SOGGA predicts that Al7Cu2Pt5 [Cmmm, #65] (-2.4% biaxial strain in the (001) plane, other dimensions held) (remark: doubtful) has an energy relative to the unstrained cell of 21.70 meV/atom.

optPBE-vdW predicts that Ni5Ge [Cmme, #67] (spins ferromagnetic) (remark: doubtful: it includes the strain energy of another functional's geometry) has a formation energy of -0.13 eV per atom.

LDA gives InSb4Al2N7 [R3m, #160] (remark: doubtful: it includes the strain energy of another functional's geometry) a formation energy of -0.20 eV per atom.

SevenNet-0 (machine-learned potential) gives CoFePt2 [Imm2, #44] a volume of 13.6 Å³ per atom.

r²SCAN predicts that Cu4Ru5Nb3 [Pmmm, #47] has a calculated band gap of 0.00 eV.

r²SCAN gives SnCoZr [P-62m, #189] (remark: doubtful: the average over energy may be far from the value at the Fermi level itself, and can even change the other way) a density of states within about 0.2 eV of the Fermi level of 0.303 states/eV per atom.

EAM (force field) gives Ni3Co3Fe [R3m, #160] (remark: without LO-TO splitting) a highest zone-center phonon frequency of 309 cm⁻¹.

PET-MAD-S 1.6 (machine-learned potential) predicts that Au2In3Sb5 [C2/m, #12] has a bulk modulus of 54 GPa.